Calculated properties

Ba2Pt (space group R-3m), (11-20) surface, 13.5 Å film by DFT-PBEsol -> density of states within about 0.2 eV of the Fermi energy 0.622 states/eV per atom
Co3Cu (space group R-3m, rhombohedral), (11-20) facet, 3.7 Å thick by AM05 -> density of states within about 0.2 eV of the Fermi energy 1.353 states/eV per atom, largest local magnetic moment (spin contribution) 1.907 μB
NbRu3Ge2 (space group P4/mmm, tetragonal), (101) facet, 8.6 Å thick by DFT-PBEsol -> density of states within about 0.2 eV of the Fermi energy 0.664 states/eV per atom
TiNb3C2N2 (space group I4/mmm) by optB88-vdW -> density of states within about 0.2 eV of the Fermi energy 0.411 states/eV per atom
CoPt (space group P-3m1, trigonal), (10-10) facet, 6.9 Å thick by DFT-PBEsol (remark: doubtful: the cells may differ in a second way, such as a distortion that only some of them made, so their differences needn't come from the stated change) -> density of states within about 0.2 eV of the Fermi energy 1.210 states/eV per atom, electron spin polarization in an energy window around EF -48.61 %, largest local magnetic moment (spin contribution) 1.951 μB
Pd3Zn2Al2 (space group R-3m, rhombohedral), (10-11) facet, 10.8 Å thick by DFT-r2SCAN -> density of states within about 0.2 eV of the Fermi energy 0.326 states/eV per atom
1T'-tungsten ditelluride (space group P2_1/m, monoclinic), two-dimensional crystal, 1-layer by r2SCAN+rVV10 -> density of states within about 0.2 eV of the Fermi energy 0.133 states/eV per atom
Mg2Au2Ag (space group P4/mbm, tetragonal), (101) facet, 11.9 Å thick by r2SCAN+SOC -> density of states within about 0.2 eV of the Fermi energy 0.314 states/eV per atom
SrRh2Sn2 (space group I4/mmm), (100) surface, 6.6 Å film by HISS -> density of states within about 0.2 eV of the Fermi energy 0.502 states/eV per atom
TiAl3 (titanium trialuminide), (111)-oriented slab, thickness of about 9 Å, with substitution of the outermost Al by Ir by LDA (VWN) -> density of states within about 0.2 eV of the Fermi energy 0.757 states/eV per atom
FeCo4Ni8 (space group C2/m, monoclinic), (100) facet, 7.8 Å thick by AM05 -> density of states within about 0.2 eV of the Fermi energy 1.364 states/eV per atom, electron spin polarization in an energy window around EF -73.25 %, largest local magnetic moment (spin contribution) 2.627 μB
NbSnSe4 (space group C2/m, monoclinic), two-dimensional crystal, 2 layers thick by DFT-r2SCAN -> density of states within about 0.2 eV of the Fermi energy 0.431 states/eV per atom
NbAu4Ag (space group P4/mmm, tetragonal) by DFT-HSE06 -> density of states within about 0.2 eV of the Fermi energy 0.390 states/eV per atom
body-centered cubic strontium, (111) facet, 13.5 Å thick by WC -> density of states within about 0.2 eV of the Fermi energy 0.847 states/eV per atom
CrRh2 (space group P6_3/mmc, hexagonal), (0001) facet, 19.1 Å thick by DFT-PBEsol -> density of states within about 0.2 eV of the Fermi energy 0.785 states/eV per atom
rock salt yttrium antimonide (space group Fm-3m, cubic) by r2SCAN+rVV10 -> density of states within about 0.2 eV of the Fermi energy 0.114 states/eV per atom
TaIr, (101)-oriented slab, ~11 Å thick ({210} of the parent cubic lattice), outermost Ir replaced by Pd by DFT-PBEsol -> density of states within about 0.2 eV of the Fermi energy 0.859 states/eV per atom
BaGa2Al4, (110)-oriented slab, thickness: approx. 9 Å, indexing: ordered cell, substitution: Ge for outermost Ga by MS-B86bl (remark: doubtful) -> density of states within about 0.2 eV of the Fermi energy 0.242 states/eV per atom
LaRhPdSbAs (space group P4/nmm, tetragonal), (100) facet, 13.4 Å thick by r2SCAN+SOC -> density of states within about 0.2 eV of the Fermi energy 0.513 states/eV per atom
Ni6SnSe2 (space group I4mm, tetragonal), (100) facet, 5.5 Å thick by DFT-HSE06 -> density of states within about 0.2 eV of the Fermi energy 0.365 states/eV per atom
ScRhAu2 (space group I-4m2, tetragonal), (100) facet, 4.0 Å thick by DFT-PBEsol (remark: doubtful) -> density of states within about 0.2 eV of the Fermi energy 0.512 states/eV per atom
TiMnRuAl (space group F-43m), (110) surface, 8.4 Å film by MS-B86bl (remark: doubtful) -> density of states within about 0.2 eV of the Fermi energy 0.625 states/eV per atom, electron spin polarization in an energy window around EF -33.83 %, largest local magnetic moment (spin contribution) 3.675 μB
Sc2Cr2CSi2 (space group C2/m, monoclinic) by DFT-r2SCAN -> density of states within about 0.2 eV of the Fermi energy 0.331 states/eV per atom
Y3RuNi2 (space group P4/mmm) by DFT-PBEsol -> density of states within about 0.2 eV of the Fermi energy 0.493 states/eV per atom, modulus of rigidity (Hill average) 43.83 GPa, Hill-averaged Young's modulus 115.0 GPa, elastic stiffness coefficient c11 184.4 GPa, elastic stiffness coefficient c12 55.62 GPa, elastic stiffness coefficient c13 69.36 GPa